{"formula": "Ru replacing Ti at the coherent interface between C54-TiSi2(001) and O-terminated α-quartz SiO2(0001)", "case": "substituting on the most open Ti site, one solute atom per 0.59 nm², matched at 1:1 surface cells, rotated by 0.1°, SiO2 strained by -2.9% and -3.4%, with a the shortest axis and c the longest", "xc": "DFT (r2SCAN)", "remark": "not checked against measurements; an idealized interface, with no sites tried inside the SiO2", "solute segregation energy, referenced to a substitutional site in bulk TiSi2 (negative values favour segregation) [eV]": -0.12}